Simulation summary

Formula & System & Functional & Remark & C_Q (e²qQ/h) of ¹¹⁵In [MHz] \\
\hline
a-InGaZnO4 (cooling rate 270 K/ps) & In atom (bonded to 6 O; 3.73 Å from the defect) at an O vacancy holding one H (charge +1; as H on metal; the missing O was bonded to 2 In and 2 Ga; nearest metals Ga at 1.9 Å, In at 2.2 Å, Ga at 2.6 Å, In at 2.8 Å and In at 3.5 Å) & LAK on r2SCAN geometries & such values missed their lab check, which had only other elements; a learned potential made the glass; the sign means little, as η is near 1 & -243 \\